compound & space group & system & theory & remark & result & lab value \\
\hline
Zn4HgCdTe6 & P3m1 & - & PBEsol & - & formation energy per atom -0.33 eV atom⁻¹ & - \\
CuFe2ScZr2 & I4mm & +1.2% biaxial strain in the (110) plane & r2SCAN & - & V/N 16.3 A^3/atom & - \\
MnFeGe & Pmmn & +2.4% biaxial strain in the (001) plane & PBEsol+SOC & - & electronic DOS in a window of about ±0.2 eV centered on the Fermi energy 0.588 states/eV per atom; largest atomic spin magnetic moment 2.802 μ_B; max. abs. orbital moment on a single atom 0.063 μ_B & - \\
Al6NiIrAg4 & P4mm & - & MS-B86bl & - & electronic DOS in a window of about ±0.4 eV centered on the Fermi energy 0.313 states/eV per atom & - \\
InN & P42/mnm & - & mTASK & - & hole effective mass (harmonic mean over directions) 0.166 m_0 & - \\
Ni7Rh & Fm-3m & - & GAM & - & calculated E_g 0.00 eV & - \\
ordered Sr0.2Ba0.8O & C2/m & - & MACE-MPA-0 (machine-learned potential) & - & formation energy per atom -2.63 eV atom⁻¹ & - \\
Ba4Zn2Al & R-3m & - & PBEsol & - & formation energy per atom -0.07 eV atom⁻¹ & - \\
half-Heusler InLiSi & - & - & PBEsol & - & bulk modulus K 55 GPa & - \\
Pb3ZnTe4 & P-43m & - & r2SCAN & - & V/N 42.5 A^3/atom & - \\
VSn3Se5Te3 & P3m1 & - & optB88-vdW & - & total magnetic moment per atom 0.11 μB per atom & - \\
GaAu2Te3 & Cc & - & HSE06 & - & calculated E_g 0.00 eV & - \\
Pt7Mn & I4/mmm & +0.75% uniaxial strain along [001] & PBEsol & doubtful: the k-mesh, or the interpolation on it, may be too coarse & cell parameter a 5.517 angstrom; lattice parameter c 7.802 angstrom; average nearest-neighbor distance ⟨d_NN⟩ 2.758 angstrom; minimum first-shell distance around Mn 2.758 angstrom; maximum distance from Mn to its first-shell neighbors 2.758 angstrom & - \\
ScSbS & P4/nmm & - & PET-OMat-S (machine-learned potential) & - & C44 6.85 GPa; VRH Poisson's ratio 0.359 & - \\
LaLiTe2 & R-3m & - & sX-LDA & - & calculated E_g^dir 2.103 eV; hole effective mass (harmonic mean over directions) 0.484 m_0 & - \\
GeSe3 & P21/m & - & vdW-DF2 & - & V/N 30.3 A^3/atom & - \\
C6H6N2O2Te & P-1 & at 1 GPa & HSE06+D3(BJ) & - & calculated E_g 2.91 eV & - \\
NiAs-type MgS & - & - & r²SCAN+rVV10 & - & calculated E_g^dir 4.427 eV & - \\
γ-CuTi-type AgTi & - & +0.8% uniaxial strain along [110] & r2SCAN & - & electronic DOS in a window of about ±0.2 eV centered on the Fermi energy 0.400 states/eV per atom; energy difference ΔE with respect to the unstrained lattice 0.263 meV/atom; uniaxial stress σ (positive in tension) 0.587 GPa & - \\
Fe2Hf & Fd-3m & spins tetrahedral & PBEsol & - & total magnetic moment per atom 0.00 μB per atom & Fe2Hf (MgCu2 type, Fd-3m): saturation moment per atom = 0.973 μB \\
V2ZrSe6 & P-31m & - & rev-vdW-DF2 & - & electronic DOS in a window of about ±0.2 eV centered on the Fermi energy 0.636 states/eV per atom; spin polarization P close to the Fermi level 63.29 %; largest atomic spin magnetic moment 1.086 μ_B & - \\
Zn2TeSe & P-4m2 & - & Stillinger-Weber (force field) & - & V/N 25.6 A^3/atom & - \\
wurtzite ZnTe & P63mc & -2.4% biaxial strain in the (10-10) plane & PBEsol & - & electron band mass 0.19 m_0 & unstrained ZnTe (F-43m): electron mass = 0.124 m_e (conduction band edge) \\
Rh8Co & I4/mmm & - & PBEsol+DMFT & - & calculated E_g 0.00 eV & - \\
AgNiSr2 & P63/mmc & - & r²SCAN+rVV10 & - & calculated E_g 0.00 eV & - \\
TiZnCu2S4 & Pmn21 & - & HSE06 & - & calculated E_g 1.99 eV & - \\
Al5CoRu5Ta & I-4m2 & - & HSE06 & doubtful: it includes the strain energy of another functional's geometry & formation energy per atom -0.84 eV atom⁻¹ & - \\
NdPd2Sn2 & I4/mmm & -3% uniaxial strain along [100] & PBEsol+SOC & - & largest atomic spin magnetic moment 3.127 μ_B; max. abs. orbital moment on a single atom 2.226 μ_B & - \\
Rh2UGe2 & I4/mmm & - & HSE06 & - & V/N 17.6 A^3/atom & - \\
SeO2 & Aea2 & - & HSE06+D3(BJ) & - & calculated E_g 2.54 eV & - \\
MoFeSr2Se6 & Fm-3m & - & PET-OMat-S (machine-learned potential) & - & formation energy per atom -0.70 eV atom⁻¹ & - \\
NbInBr5 & Imma & - & r2SCAN & - & V/N 38.6 A^3/atom & - \\